* cubic TaN in Fm$\bar{3}$m, No. 225, freestanding 1.14-nm-thick (111)-oriented thin film, 9-atomic-layer slab, Ta termination on both surfaces, 300 K, current ∥ [10$\bar{1}$]: PBEsol on rescaled r²SCAN geometries (remark: not checked against measurements) ballistic conductance per unit width G/W 14.2 G₀/nm, area-specific ballistic conductance G$_{bal}$/A 0.970 ×10¹⁵ S/m², area-normalized ballistic conductance relative to bulk 0.582, σ/σ$_{bulk}$ in the constant relaxation time approximation with τ = τ$_{bulk}$ 0.335
* orthorhombic TiSi$_{2}$ in Cmcm, No. 63, freestanding 1.07-nm-thick (001)-oriented thin film, 6 atomic layers thick, [100] transport direction, T = 300 K: PBEsol on rescaled r²SCAN geometries (remark: not checked against measurements) ballistic conductance per unit width at E − E$_{F}$ = -0.2 eV 6.82 G₀/nm, ballistic conductance per unit width at E − E$_{F}$ = -0.1 eV 6.26 G₀/nm, ballistic conductance per unit width at E − E$_{F}$ = +0.1 eV 4.55 G₀/nm, ballistic conductance per unit width at E − E$_{F}$ = +0.2 eV 4.60 G₀/nm